Calculated properties

MgZn4S3Se2 [Imm2, No. 44]
functional: PBEsol
ΔH_f: -0.86 eV/atom